Within r2SCAN+rVV10, Mg2C3 [Fdd2] is found to have a net magnetization of 0.0 μB per atom. Within DFT (PBE), TaBiO3S [P21/m, #11] is found to have a net magnetization of 0.0 μB per atom. Within r2SCAN0, lithium metagermanate (Li2GeO3) [C2/m, #12] is found to have a net magnetization of 0.0 μB per atom. Fe4Sr4O11 [Cmmm, #65] was studied in DFT (r2SCAN), where its net magnetization equals 0.0 μB per atom. Within DFT (r2SCAN), TcNbS2Br2 [Imm2, #44] is found to have a net magnetization of 0.0 μB per atom. ZrHfCu2Se4 [P3m1, #156] was studied in DFT (r2SCAN), where its net magnetization equals 0.0 μB per atom. Within DFT (r2SCAN), Zr2YLiO6 [Pmn21, #31] is found to have a net magnetization of 0.0 μB per atom. BaPb2F6 [P-6] was studied in PBE0, where its net magnetization equals 0.0 μB per atom. calcite-type ytterbium borate was studied in DFT (r2SCAN) (remark: the magnetic order is undecided), where its net magnetization equals 0.2 μB per atom. Si3I3Cl5 [P1, #1] was studied in r2SCAN+D4, where its net magnetization equals 0.0 μB per atom. Li2SiS3 [Cmc21, #36] was studied in r2SCANh, where its net magnetization equals 0.0 μB per atom. Ga2ZnCo [P42/mnm, #136] was studied in DFT (PBE), where its net magnetization equals 0.0 μB per atom. Within DFT (r2SCAN), InBi [P4/nmm] is found to have a net magnetization of 0.0 μB per atom. Within DFT (r2SCAN), Al2Ir2Th [P4/nmm, #129] is found to have a net magnetization of 0.0 μB per atom. monoclinic cadmium orthotellurate was studied in hybrid DFT (HSE06), where its net magnetization equals 0.0 μB per atom. Within DFT (r2SCAN), AlMnO3 [Pna21, #33] (remark: the magnetic order is undecided) is found to have a net magnetization of 0.8 μB per atom.